DFT results

* CsCoBr3 (space group No. 194): r²SCAN ρ 4.535 g/cm^3, mean nearest-neighbour distance 2.843 Å, unit-cell parameter a 7.619 Å, c 6.286 Å, average nearest-neighbor distance at the 6-coordinate Co site 2.601 Å
* C6H4BClF3PO2 (space group No. 15): r2SCAN+D3(BJ) E_form -0.78 eV/atom
* Ga2AlBN4 (space group No. 6): MS2 theoretical minimum direct band gap 3.134 eV
* C2N2S3 (space group No. 62), under 6 GPa pressure: HSE06+D3 theoretical minimum direct band gap 3.536 eV
* magnetite (Fe3O4) (space group Fd-3m), +4.5% shear strain between [110] and [001]: GGA-PBEsol magnetic moment per atom 0.57 μB/atom [observed: unstrained Fe3O4 (Fd-3m): saturation moment per atom 0.6 μB (0 K)]
* C16H12N8Se2 (space group No. 2), under 3 GPa pressure: rVV10 (remark: doubtful) average electron effective mass 3.96 m_0
* PtLi8 (space group No. 139), (001) biaxial strain, ε = -1.2%: r²SCAN (remark: doubtful) average volume per atom 16.7 A^3/atom
* GePtS3Se (space group No. 6): HSE06 theoretical bandgap energy 1.58 eV
* CuCdHgGaTe4 (space group No. 82): PET-OMAD-S (machine-learned potential) incompressibility 47 GPa
* ordered Cs0.5Rb0.5CdSb0.5P0.5 (space group No. 164), in the CsRbZn2SbP lattice: GGA-PBEsol mean nearest-neighbour distance 2.908 Å, average nearest-neighbor distance at the 3-coordinate Cd site 2.543 Å
* MgHCl (space group P63/mmc), +2.25% biaxial strain in the (11-20) plane, other dimensions held: B3LYP theoretical minimum direct band gap 4.555 eV
* Sn2PtS3Se3 (space group No. 156), under 4.5 GPa pressure: HSE06+D3 unit-cell parameter a 3.652 Å, c 16.03 Å, ρ 6.868 g/cm^3, mean nearest-neighbour distance 2.527 Å, shortest bond length from Pt to its first coordination sphere 2.400 Å, d_max from Pt to its first coordination shell 2.463 Å
* CaCu4As2 (space group No. 166), sheared by +2.4% between the [11-20] and [1-100] axes: r²SCAN DOS within ~0.2 eV of E_F 0.184 states/eV per atom, ΔE vs. the undeformed cell 1.448 meV atom⁻¹, shear stress 1.217 GPa
* ordered W0.25Mo0.75S1.5Se0.5 (space group No. 44), under 2 GPa pressure: HSE06 theoretical minimum direct band gap 1.550 eV
* K2TeBr4I2 (space group No. 12), -3% biaxial strain in (010), no Poisson relaxation: r²SCAN orientationally averaged effective hole mass (harmonic average) 0.955 m_0, ΔE vs. the undeformed cell 6.848 meV atom⁻¹, mean in-plane stress (negative in compression) -1.016 GPa
* H2V2O5 (space group No. 12), (001) biaxial strain, ε = -2.4%: PBEsol+DMFT highest long-lived on-site d-electron moment in the paramagnetic (PM) phase 0.629 μB, largest equal-time local magnetic moment of any d shell 1.587 μB, m*/m_band 1.877